Computed values

| Compound | Symmetry | Theory | Elastic shear modulus [GPa] | Young's modulus E [GPa] |
|---|---|---|---|---|
| CuKTe2 | P4/nmm | r²SCAN+rVV10 | 14 | 37 |
| Pt8Hf | I4/mmm | r2SCAN | 87 | 234 |
| TaZrC2 | R-3m | r²SCAN+rVV10 | 212 | 511 |
| BaSbTe3 | P212121 | r²SCAN+rVV10 | 17 | 42 |
| Ba4MgSi2N6 | Fddd | r²SCAN+rVV10 | 32 | 86 |
| pentatungsten trisilicide (W5Si3) | I4/mcm | r2SCAN | 136 | 352 |
| Zn2SiTe4 | I-4 | r²SCAN+rVV10 | 24 | 60 |
| OsSb16Si16Te47 | P1 | r²SCAN+rVV10 | 14 | 36 |
| Al2Pd5Pr | I4/mmm | r2SCAN | 53 | 141 |
| Ga3RuSm3 | C2/m | r²SCAN+rVV10 | 36 | 93 |
| Cu2Cd3P10 | R3m | r²SCAN+rVV10 | 47 | 118 |
| Zn(C4H6N2)(HPO3) | P212121 | r²SCAN+rVV10 | 9 | 24 |